DFT results

According to rev-vdW-DF2, ReMoS3Se in P3m1 has a calculated density of 6.833 g/cc, a mean nearest-neighbor separation of 2.428 Å, a length of lattice vector a of 3.237 Å, a c lattice constant of 12.25 Å and a mean Re-site bond distance (CN = 6) of 2.399 Å.